* aqueous [TaO(C6H5O7)(OH)2]²⁻, distorted octahedral, singlet, ligand bound by 1 alcohol O and 2 carboxyl O, protonated at carboxyl O; ligand, in any protonation state: citrate: B3LYP-D4/C-PCM with no outer waters harmonic frequency of the highest-energy normal mode 3810 cm⁻¹
* aqueous-phase [AsO(C2H3O2)(OH)]−, trigonal pyramidal, singlet, ligand bound by 1 carboxyl O; ligand, in any protonation state: acetate: B3LYP-D4/C-PCM with no outer waters harmonic frequency of the highest-energy normal mode 3730 cm⁻¹